DFT results

Calculations on C8H15F6N2P [P2_1/m, #11] with r2SCAN+rVV10 yield a number of electrons in occupied 2p states per C atom of 3.0, a normalized first moment of the occupied C 2p projected density of states about the VBM of -4.14 eV, a number of electrons in occupied 1s states per H atom of 0.7, a normalized first moment of the occupied H 1s projected density of states about the VBM of -5.00 eV, a number of electrons in occupied 3p states per P atom of 0.8 and a normalized first moment of the occupied P 3p projected density of states about the VBM of -7.26 eV.

Calculations on MgV4S8 [R-3m, #166] with DFT-r2SCAN yield a number of electrons in occupied 3d states per V atom of 3.7, a DOS-weighted average of E − EF over occupied V 3d states of -2.47 eV, a number of electrons in occupied 3p states per S atom of 4.7 and a DOS-weighted average of E − EF over occupied S 3p states of -3.42 eV.

Calculations on Ti3NiIr2Zn2Al [Amm2] with DFT-r2SCAN yield a number of electrons in occupied 3d states per Ti atom of 3.0, a DOS-weighted average of E − EF over occupied Ti 3d states of -2.07 eV, a number of electrons in occupied 3d states per Ni atom of 8.9, a DOS-weighted average of E − EF over occupied Ni 3d states of -2.03 eV, a number of electrons in occupied 5d states per Ir atom of 8.0 and a DOS-weighted average of E − EF over occupied Ir 5d states of -3.28 eV.

With DFT-r2SCAN, we obtain for MgTi2CoIr2Al2 [P-4m2, #115] a number of electrons in occupied 3d states per Ti atom of 3.0, a DOS-weighted average of E − EF over occupied Ti 3d states of -2.26 eV, a number of electrons in occupied 3d states per Co atom of 7.8, a DOS-weighted average of E − EF over occupied Co 3d states of -2.25 eV, a number of electrons in occupied 5d states per Ir atom of 8.1 and a DOS-weighted average of E − EF over occupied Ir 5d states of -3.34 eV.

With DFT-r2SCAN, we obtain for Ba2Au6InGe [C2/m, #12] a number of electrons in occupied 5p states per Ba atom of 6.0, a DOS-weighted average of E − EF over occupied Ba 5p states of -14.07 eV, a number of electrons in occupied 5d states per Au atom of 9.7, a DOS-weighted average of E − EF over occupied Au 5d states of -4.60 eV, a number of electrons in occupied 5s states per In atom of 1.4 and a DOS-weighted average of E − EF over occupied In 5s states of -6.21 eV.

Calculations on Ca3Mn2Si3O12 [I41/a] with r2SCAN+U yield a number of electrons in occupied 3d states per Mn atom of 4.9, a normalized first moment of the occupied Mn 3d projected density of states about the VBM of -3.78 eV, a number of electrons in occupied 3p states per Si atom of 0.9, a normalized first moment of the occupied Si 3p projected density of states about the VBM of -5.04 eV, a number of electrons in occupied 2p states per O atom of 5.2 and a normalized first moment of the occupied O 2p projected density of states about the VBM of -3.45 eV.

With DFT-r2SCAN, we obtain for LaMn2Rh3 [P6/mmm, #191] a number of electrons in occupied 4d states per Rh atom of 8.4 and a DOS-weighted average of E − EF over occupied Rh 4d states of -2.45 eV.

Calculations on Cs2HPO4·2H2O [P2_1/c, #14] with DFT-r2SCAN yield a number of electrons in occupied 5p states per Cs atom of 6.0, a normalized first moment of the occupied Cs 5p projected density of states about the VBM of -6.23 eV, a number of electrons in occupied 1s states per H atom of 0.4, a normalized first moment of the occupied H 1s projected density of states about the VBM of -6.74 eV, a number of electrons in occupied 3p states per P atom of 1.1 and a normalized first moment of the occupied P 3p projected density of states about the VBM of -4.52 eV.